Computed values

zinc blende BN, carbon–hydrogen defect pair (C_N–H_i) / r²SCAN / (0/2-) thermodynamic transition level above the valence band edge 4.75 eV